Calculated properties

Pd7BiTe2 (palladium bismuth telluride) (No. 139), (100) surface, 8.7 Å film by MS-PBEl → mean density of states in a window of roughly ±0.2 eV centred on E_F 0.489 states/eV per atom
W8Mo (I4/mmm) by DFT (PBEsol) → mean density of states in a window of roughly ±0.2 eV centred on E_F 0.474 states/eV per atom, Voigt–Reuss–Hill shear modulus 152.0 GPa, E_Hill 393.4 GPa, single-crystal elastic constant C11 545.2 GPa, single-crystal elastic constant C12 205.0 GPa, single-crystal elastic constant C13 208.3 GPa
(100) PtSbSe surface (No. 31), 10.2 Å film by DFT (r2SCAN) → mean density of states in a window of roughly ±0.2 eV centred on E_F 0.398 states/eV per atom
(110) intermetallic HfZrMoZn surface (No. 216), 7.0 Å film by optB88-vdW → mean density of states in a window of roughly ±0.2 eV centred on E_F 1.142 states/eV per atom
MgZrPtPd (F-43m), (110) surface, 6.9 Å film by hybrid DFT (HSE06) (remark: doubtful) → mean density of states in a window of roughly ±0.2 eV centred on E_F 0.582 states/eV per atom
TaIrSi (tantalum iridium silicide) (No. 62), (001) surface, 3.6 Å film by DFT (PBEsol) → mean density of states in a window of roughly ±0.2 eV centred on E_F 1.038 states/eV per atom
Sc2SiS (No. 166) by r2SCAN-L → mean density of states in a window of roughly ±0.2 eV centred on E_F 0.274 states/eV per atom, average electron speed at the Fermi level 4.561 10⁵ m/s
Hf2TiC2 (hafnium titanium carbide) (No. 12), (010) surface, 9.2 Å film by DFT (PBEsol) → mean density of states in a window of roughly ±0.2 eV centred on E_F 0.404 states/eV per atom
(101) intermetallic Sr5AgZn4 surface (No. 123), 14.9 Å film by optPBE-vdW → mean density of states in a window of roughly ±0.2 eV centred on E_F 0.741 states/eV per atom
(110) intermetallic Ti3Cu2Ga surface (No. 123), 7.9 Å film by DFT (r2SCAN) → mean density of states in a window of roughly ±0.2 eV centred on E_F 1.207 states/eV per atom
(110) intermetallic Ir4CoAl5 surface (No. 123), 4.2 Å film by PBEsol+SOC → mean density of states in a window of roughly ±0.2 eV centred on E_F 0.946 states/eV per atom, largest single-site spin moment (m_max) 1.109 Bohr magnetons, largest orbital moment magnitude on any atom 0.071 Bohr magnetons
intermetallic Sc4Pt2CuZn, slab model of the (11-20) surface, about 9 Å thick ({110} on the underlying cubic axes), with Fe for the outermost Cu by HSE12s → mean density of states in a window of roughly ±0.2 eV centred on E_F 0.734 states/eV per atom
(110) intermetallic Sc5Co4Sn surface (No. 123), 4.3 Å film by HSE12s → mean density of states in a window of roughly ±0.2 eV centred on E_F 0.616 states/eV per atom, spin polarisation of the electronic states near the Fermi level -9.66 %
(10-10) intermetallic Mg3RhPt2 surface (No. 164), 11.4 Å film by DFT (PBEsol) → mean density of states in a window of roughly ±0.2 eV centred on E_F 0.405 states/eV per atom
Zr4N (zirconium nitride) (No. 64), (110) surface, 11.1 Å film by DFT (PBEsol) → mean density of states in a window of roughly ±0.2 eV centred on E_F 0.972 states/eV per atom
(100) intermetallic Ta2RuPt surface (No. 139), 6.1 Å film by MS0 → mean density of states in a window of roughly ±0.2 eV centred on E_F 1.018 states/eV per atom
HfTe2 (R-3m), sheet, 1 layer by GAM → mean density of states in a window of roughly ±0.2 eV centred on E_F 0.281 states/eV per atom
intermetallic BaCa2Au2 (No. 36) by DFT (PBEsol) (remark: doubtful) → mean density of states in a window of roughly ±0.2 eV centred on E_F 0.741 states/eV per atom
iridium diboride (IrB2) (No. 59), (001) surface, 8.0 Å film by DFT (r2SCAN) → mean density of states in a window of roughly ±0.2 eV centred on E_F 0.366 states/eV per atom
(110) intermetallic CaHf4Zn5 surface (No. 123), 4.7 Å film by HSEsol → mean density of states in a window of roughly ±0.2 eV centred on E_F 0.704 states/eV per atom
WIr2Ga, (110) film, about 10 Å thick, with Sn for the outermost Ga by vdW-DF2 → mean density of states in a window of roughly ±0.2 eV centred on E_F 0.604 states/eV per atom
Y2GeAs, slab model of the (010) surface, about 11 Å thick (on the ordered crystal's own axes), with Lu for the outermost Y by HLE17 (remark: doubtful: the run may have ended in a false, metastable or unconverged electronic or spin state) → mean density of states in a window of roughly ±0.2 eV centred on E_F 0.397 states/eV per atom
(010) intermetallic ScAu5 surface (No. 12), 6.1 Å film by DFT (PBEsol) → mean density of states in a window of roughly ±0.2 eV centred on E_F 0.473 states/eV per atom
HfZrW2C4 (C2/m), (010) surface, 4.7 Å film by DFT (PBEsol) → mean density of states in a window of roughly ±0.2 eV centred on E_F 0.496 states/eV per atom
NbAsSe5 (P21/m), sheet, 1 layer by HSE06+D3(BJ) → mean density of states in a window of roughly ±0.2 eV centred on E_F 0.314 states/eV per atom
(001) intermetallic PtPd4Cu4 surface (No. 139), 3.7 Å film by HSEsol → mean density of states in a window of roughly ±0.2 eV centred on E_F 0.564 states/eV per atom
NaFeH3 (sodium iron hydride) (No. 194) by DFT (PBEsol) → mean density of states in a window of roughly ±0.2 eV centred on E_F 0.461 states/eV per atom, spin polarisation of the electronic states near the Fermi level -66.61 %, Voigt–Reuss–Hill shear modulus 19.76 GPa, E_Hill 50.45 GPa, single-crystal elastic constant C11 53.86 GPa, single-crystal elastic constant C12 17.09 GPa
(010) intermetallic Au2Cu surface (No. 62), 6.0 Å film by WC (remark: doubtful) → mean density of states in a window of roughly ±0.2 eV centred on E_F 0.320 states/eV per atom
(10-11) intermetallic Ti2Ta surface (No. 191), 11.3 Å film by DFT (PBEsol) (remark: doubtful: the cells may differ in a second way, such as a distortion that only some of them made, so their differences needn't come from the stated change) → mean density of states in a window of roughly ±0.2 eV centred on E_F 1.986 states/eV per atom
(10-10) intermetallic La3NiSn surface (No. 194), 19.2 Å film by DFT (PBEsol) → mean density of states in a window of roughly ±0.2 eV centred on E_F 1.075 states/eV per atom
Fe2AgS3 (iron silver sulfide), slab model of the (001) surface, about 11 Å thick, with Te for the outermost S by DFT (PBEsol) (remark: doubtful) → mean density of states in a window of roughly ±0.2 eV centred on E_F 0.696 states/eV per atom, spin polarisation of the electronic states near the Fermi level 1.20 %, largest single-site spin moment (m_max) 2.263 Bohr magnetons
PdAuSb2, (10-10) film, about 15 Å thick, with As for the outermost Sb by TASK → mean density of states in a window of roughly ±0.2 eV centred on E_F 0.416 states/eV per atom